First-principles data

| formula | space group | system | method | ΔE_sub [eV] |
|---|---|---|---|---|
| MoSiC2 | P3m1 | Ga substituting for Si (site 2 of 2), 1 in 8 | PBEsol | 1.64 |